First-principles data

r²SCAN+rVV10//rev-vdW-DF2 gives the reaction cyclo[CH2CHCHCHCHCH]* → C6H6* + H* on Si-terminated C49-TiSi2(021) (axes a < c < b) (remark: not checked against measurements; the surface itself rearranges) a reaction energy (each species adsorbed separately) of 0.00 eV. r2SCAN gives an In atom (bonded to 6 O; to 5 O without the defect; 2.60 Å from the defect) at interstitial H (charge +1; as a hydroxyl; nearest metals In at 2.6 Å, In at 2.6 Å, In at 2.8 Å, Ga at 3.3 Å and In at 3.3 Å) in amorphous InGaZnO4 (remark: not checked against measurements; a learned potential made the glass; without the cell's charged background, about 0.2 eV higher per unit of positive charge; with the core hole its sign may differ) an initial-state In 1s binding-energy shift (relative to its element's mean in the defect-free film) of 0.67 eV and an initial-state In 1s binding-energy shift (relative to the same atom without the defect) of 0.41 eV.